DFT results

Task: estimate the r2SCAN result for Mg2Rh3Si (No. 65).
Answer: formation enthalpy -0.76 eV atom⁻¹

Task: estimate the r2SCAN result for CoSiZr (No. 62).
Answer: volume 14.8 A^3/atom

Q: What does r2SCAN give for Co3Sn2 (R-3m)?
A: The mass per unit volume is 8.73 g/cm^3, the decomposition energy ΔEd (compound minus competing phases) is 111 meV per atom, the cohesive energy Ec is 4.03 eV atom⁻¹ and the DOS at the Fermi level is 0.45 per eV per atom.

Q: What does r2SCAN give for the (100) facet of MnPt2Sc (No. 139)?
A: The surface energy is 1.36 J m-2.

Q: What does r2SCAN give for C4Nb5Ti (No. 12)?
A: The elongation of the crystal's equilibrium form is 1.01, the flatness of the equilibrium crystal habit is 1.039, the percentage of total facet area from the dominant form in the equilibrium morphology is 46 %, the mean surface energy of the equilibrium morphology is 2.30 J m-2, the ΔEf (5 nm particle) is -0.401 eV atom⁻¹ and the Wadell sphericity of the Wulff polyhedron is 0.87.

Q: What does r²SCAN+rVV10 give for GaNaO6Si2 clinopyroxene?
A: The formation enthalpy is -2.74 eV atom⁻¹.

Q: What does r²SCAN+U+rVV10 give for the (01-12) surface of Cu3MgFe2O8 (R-3m)?
A: The surface energy is 1.46 J m-2.

Q: What does the study of a defect (r²SCAN, against HSE06's band edges) give for Ru_W in O22Sn5W8 (No. 176)?
A: The defect formation energy for a midgap Fermi level, minimized over the allowed atomic chemical potentials is 2.91 eV.

Task: estimate the r2SCAN result for BiCu2La3O8 (No. 38).
Answer: formation enthalpy -2.43 eV atom⁻¹

Q: What does r2SCAN give for pyrochlore Lu2O7Sn2?
A: The formation enthalpy is -2.79 eV atom⁻¹.

Q: What does r²SCAN+rVV10 give for CaLa4N4 (I4/m) (remark: the magnetic order is undecided)?
A: The magnetic moment per atom is 0.11 Bohr magnetons per atom.

Q: What does HSE06+D3 give for LiAgIn2Te4 (I-4)?
A: The volume is 31.5 A^3/atom.

Task: estimate the r²SCAN+rVV10 result for CrO4Tl2 (No. 62).
Answer: magnetic moment per atom 0.00 Bohr magnetons per atom

Task: estimate the r2SCAN result for the (10-12) facet of CuErGe (No. 186).
Answer: surface energy 1.40 J m-2

Task: estimate the r²SCAN+rVV10 result for the (11-20) surface of LiGe3AsTe5 (R3m).
Answer: surface energy 0.46 J m-2

Task: estimate the r2SCAN result for the (023) facet of NNiZr3 (No. 63) (NSP calculation).
Answer: surface energy 2.12 J m-2